Computed values

AuAsO3 (C2/m), electrons
functional: HSE06 + spin-orbit coupling
thermopower at 300 K for a doping level of 1e+18 cm⁻³: -378 uV/K
thermopower at 300 K for a doping level of 1e+19 cm⁻³: -190 uV/K
thermopower at 300 K for a doping level of 1e+20 cm⁻³: -57 uV/K

KHTeOF4 (P21), holes
functional: r2SCAN + spin-orbit coupling
remark: The holes are so heavy that they may hop rather than move in bands, which the calculation assumes
thermopower at 300 K for a doping level of 1e+18 cm⁻³: 813 uV/K
thermopower at 300 K for a doping level of 1e+19 cm⁻³: 615 uV/K
thermopower at 300 K for a doping level of 1e+20 cm⁻³: 416 uV/K
thermopower at 300 K for a doping level of 1e+21 cm⁻³: 214 uV/K

Ge4Se3S (P-1), p-type carriers
functional: HSE06 + spin-orbit coupling
thermopower at 300 K for a doping level of 1e+18 cm⁻³: 524 uV/K
thermopower at 300 K for a doping level of 1e+19 cm⁻³: 329 uV/K
thermopower at 300 K for a doping level of 1e+20 cm⁻³: 161 uV/K
thermopower at 300 K for a doping level of 1e+21 cm⁻³: 55 uV/K

alpha-quartz germania, electron carriers
functional: HSE06 + spin-orbit coupling
thermopower at 300 K for a doping level of 1e+18 cm⁻³: -380 uV/K
thermopower at 300 K for a doping level of 1e+19 cm⁻³: -192 uV/K
thermopower at 300 K for a doping level of 1e+20 cm⁻³: -58 uV/K